hexagonal tin niobium sulfide (SnNbS<sub>2</sub>) (space group P6<sub>3</sub>/mmc) | r2SCAN | states at the Fermi level 0.28 per eV per atom
Rb2Zn2SbAs (space group P-6m2) | r2SCAN+rVV10 | mean Bader charge (Rb) 0.75 e | mean Bader charge (Zn) 0.26 e | mean Bader charge (Sb) -0.89 e | mean Bader charge (As) -1.12 e